## Ta2AlSn3 (Fmm2)
PBEsol results
remark: doubtful: the cell and its end members may not have kept one structure
energy of mixing from TaSn2 and TaAl2 in the I4/mcm structure: 40.72 meV/atom

## Ta₂Al₃Sn (No. 69)
PET-OMat-S (machine-learned potential) results
remark: doubtful: the cell and its end members may not have kept one structure
energy of mixing from TaSn2 and TaAl2 in the I4/mcm structure: 7.849 meV/atom